At the r²SCAN+rVV10 level, perovskite BaTiO3 with 1 Sc substituting for Ti and 1 H interstitial per 8 formula units (lowest arrangement found, stress-free, space group P1) (remark: not checked against measurements) shows an effective coordination number of Ti of 5, a largest displacement of Ti from its ideal site of 0.24 Å, a mean bond length of Sc of 2.121 Å, a shortest bond of Sc of 2.097 Å, an effective coordination number of Sc of 6 and a largest displacement of Sc from its ideal site of 0.07 Å. At the r²SCAN+rVV10 level, perovskite BaTiO3 with 1 Zn for Ti and 1 O vacancy in 8 formula units (lowest arrangement found, stress-free, space group Cm) (remark: not checked against measurements) shows an effective coordination number of Ti of 5.2, a largest displacement of Ti from its ideal site of 0.19 Å, a mean bond length of Zn of 2.055 Å, a shortest bond of Zn of 1.992 Å, an effective coordination number of Zn of 5 and a largest displacement of Zn from its ideal site of 0.13 Å.